Calculated properties

## NiGe, (001) film, about 12 Å thick, with Al for the outermost Ge
DFT-PBEsol results
mean nearest-neighbor separation: 2.320 Å
thickness between the outermost atoms: 9.901 Å
substituent–host NN distance in the slab: 2.309 Å

## Sn$_{2}$Ge$_{2}$S$_{4}$Te$_{3}$Se, freestanding sheet
DFT-PBEsol results
mean nearest-neighbor separation: 2.581 Å
thickness between the outermost atoms: 3.371 Å
lattice parameter a: 7.319 Å
lattice constant b: 12.61 Å
average distance from Se to its 3 nearest neighbors: 2.590 Å
average distance from Te to its 3 nearest neighbors: 2.880 Å

## damiaoite (In$_{2}$Pt), (110) surface plane, 9.0 Å film
DFT-PBEsol results
mean nearest-neighbor separation: 2.718 Å
slab thickness between the outermost nuclei: 6.787 Å
minimum interatomic distance: 2.693 Å

## In$_{4}$Au (Ccce, No. 68), (001) surface plane, 6.4 Å film
DFT-PBEsol results
mean nearest-neighbor separation: 2.719 Å
slab thickness between the outermost nuclei: 4.918 Å
minimum interatomic distance: 2.709 Å

## MoSi2-type Zr$_{2}$Cu, (001) surface plane, 5.5 Å film
DFT-r2SCAN results
mean nearest-neighbor separation: 2.758 Å
slab thickness between the outermost nuclei: 3.121 Å
minimum interatomic distance: 2.758 Å

## Zn$_{5}$S$_{3}$Te$_{2}$ (C2, No. 5), (100) surface plane, 17.8 Å film
DFT-PBEsol results
mean nearest-neighbor separation: 2.351 Å
slab thickness between the outermost nuclei: 17.79 Å
minimum interatomic distance: 2.148 Å

## zincblende aluminum arsenide (F-43m, No. 216), (110) surface plane, 6.0 Å film
DFT-PBEsol results
mean nearest-neighbor separation: 2.447 Å
slab thickness between the outermost nuclei: 4.472 Å
minimum interatomic distance: 2.433 Å

## Ga3As2Sb (P3m1), (11-20) surface, 4.1 Å film
DFT-PBEsol results
mean nearest-neighbor separation: 2.451 Å
slab thickness between the outermost nuclei: 2.940 Å
minimum interatomic distance: 2.415 Å

## AlCoO$_{3}$ (R-3, No. 148), (0001) surface plane, 17.1 Å film
DFT-PBEsol results
mean nearest-neighbor separation: 1.838 Å
slab thickness between the outermost nuclei: 15.10 Å
minimum interatomic distance: 1.745 Å

## MgHg2 (I4/mmm), (100) surface, 5.9 Å film
DFT-PBE results
mean nearest-neighbor separation: 2.963 Å
slab thickness between the outermost nuclei: 4.253 Å
minimum interatomic distance: 2.907 Å

## NbFeSe$_{4}$ (Cm, No. 8), freestanding sheet, 1 layer
PBE+D3(BJ) results
mean nearest-neighbor separation: 2.441 Å
thickness between the outermost atoms: 3.402 Å
lattice parameter a: 3.378 Å
lattice constant b: 5.564 Å

## YSc (P-6m2), (11-20) surface, 10.3 Å film
DFT-PBEsol results
mean nearest-neighbor separation: 3.231 Å
slab thickness between the outermost nuclei: 8.749 Å
minimum interatomic distance: 3.175 Å